Simulation summary

non-crystalline InGaZnO<sub>4</sub>, O atom (bonded to 2 In and 1 Ga; 3.87 Å from the defect) at interstitial H (charge +1; as a hydroxyl; nearest metals Ga at 2.5 Å, Ga at 2.6 Å, In at 2.6 Å, Ga at 2.9 Å and Zn at 3.1 Å) by LAK on r2SCAN geometries (remark: such values missed their lab check; a learned potential made the glass) -> ¹⁷O quadrupole coupling C_Q (eQV_zz/h) 5.41 MHz